Calculated properties

Compound, Space group, Case, Functional, Result
trigonal TiHf2Te6, #164, (0001) in-plane biaxial strain of -1%, r2SCAN+D3(BJ), cell volume per atom 29.0 Å^3/atom
Ga2NSb, Cm, -, r²SCAN, mean distance d_avg of the 4 nearest atoms from the N site 1.966 Å